Calculated properties

r2SCAN meta-GGA gives interstitial H near the interface of SiO2 on relaxed Si0.25Ge0.75(001) (5.7 Å deep in the amorphous SiO2 measured from interface #2, number of bonds: 1 to O for charge +1 e, 1 to Si for charge -1 e) (remark: one site in one model; shallow levels aren't counted; its depth differs with its charge) a sole stable charge state within the Si0.25Ge0.75 band gap of -1 e.